Computed values

formula	system	functional	computed lowest direct band-gap energy E$_{dir}$ [eV]
Ag2BrI	sheet	SCAN	2.007